Calculated properties

[PET-OMat-S+D3(BJ) (machine-learned potential)] Te2Se (R3m), +2.4% biaxial strain in (0001), no Poisson relaxation: E_strain = 8.975 meV/atom, average in-plane normal stress (+ tensile, − compressive) = 1.852 GPa
[HSE06] Li2AgTaSe2S2 (Fmm2): theoretical band-gap energy = 2.3 eV
[PET-OMat-S (machine-learned potential)] Ir5CoSi3 (I-4m2): Hill shear modulus = 43.47 GPa, E_Hill = 122.5 GPa, elastic tensor component C11 = 281.6 GPa, elastic tensor component C12 = 238.3 GPa, elastic tensor component C13 = 155.8 GPa, elastic tensor component C33 = 370.2 GPa
[r2SCAN] LaOs4As12 (Im-3), at 6 GPa: atomic volume = 18 Å³/atom